DFT results

HSE06 hybrid DFT gives orthorhombic YNi2B2 in Fddd a density of states within about 0.2 eV of the Fermi level of 0.346 states/eV per atom.